MgPb2S2Se (P3m1) by HSE12s => calculated largest spacing between adjacent energy levels near the Fermi level 0.873 eV, calculated energy gap between occupied and unoccupied states 0.873 eV
Nb3In (Pm-3n), point defect Bi_{Nb}, 1/24 substitution by r2SCAN => N(E) within ~0.4 eV of EF 0.970 states/eV per atom
Zn2SbNi3O8 (R-3m), Ga substituting for Zn, 1 in 4 by r2SCAN+rVV10 (remark: not the ground state; doubtful: it includes the strain energy of another functional's geometry) => energy of substitution -1.09 eV
MgNi2O4 (I41/amd), Ca substituting for Mg, 1 in 4 by LDA (remark: doubtful: it includes the strain energy of another functional's geometry) => energy of substitution -0.35 eV
Mg2Hg2SeTe3 (Pm) by PBEsol => formation energy -0.53 eV atom⁻¹
ordered ZrS1.5Se0.5, two-dimensional crystal by PBEsol => VBM depth below vacuum 6.02 eV
Sc5SiS5 (C2/m), point defect Y_{Sc} (site 1 of 3), 1/20 substitution by PET-MAD-S 1.6 (machine-learned potential) => energy of substitution -0.25 eV
SrRuCoAs2 (I-4m2), K substituting for Sr, 1 in 5 by PBEsol+DMFT => largest long-lived d-shell local moment in the paramagnetic state 0.084 Bohr magnetons, maximum instantaneous local moment of a d shell 1.469 Bohr magnetons